DFT results

formula & symmetry & functional & modulus of rigidity [GPa] & Young's modulus [GPa] \\
\hline
Ti$_3$WAl$_2$ & P-3m1, no. 164 & r2SCAN meta-GGA & 82 & 208 \\
Na2NdPd2 & P4/mbm & r2SCAN meta-GGA & 10 & 27 \\
HfSiAs & P4/nmm, no. 129 & r2SCAN meta-GGA & 85 & 210 \\
BeGeB$_2$N$_4$ & I-4, no. 82 & r2SCAN meta-GGA & 241 & 567 \\
MgZn2-type W$_2$Ni$_3$Si & - & r2SCAN meta-GGA & 160 & 406 \\
TaPt9Ga2 & P-3m1 & r2SCAN meta-GGA & 89 & 240 \\
AgPSF$_2$ & P2$_1$/c, no. 14 & r2SCAN meta-GGA & 11 & 30 \\
Sn$_2$Ta$_2$O$_7$ & P2/c, no. 13 & r2SCAN meta-GGA & 22 & 55 \\
Mg$_4$CdTe$_5$ & I-4, no. 82 & r2SCAN meta-GGA & 14 & 37 \\
Ti$_3$CoNi$_2$Pt$_6$ & P4/mmm, no. 123 & r2SCAN meta-GGA & 124 & 316 \\
CaMnGeO$_4$ & Pnma, no. 62 & r²SCAN+U & 46 & 121 \\
KNi$_2$TiO$_3$(AsO$_4$) & R-3, no. 148 & r²SCAN+U+rVV10 & 41 & 109 \\
Mg$_{10}$Cd$_4$SnTe$_{16}$ & Imm2, no. 44 & r²SCAN+rVV10 & 13 & 34 \\
NdCuO3 & Pnma & r²SCAN+U & 56 & 146 \\
Bi4O7 & P-1 & r²SCAN+rVV10 & 43 & 111 \\
KCr$_3$Ir$_2$S$_8$ & C2/m, no. 12 & r2SCAN meta-GGA & 35 & 89 \\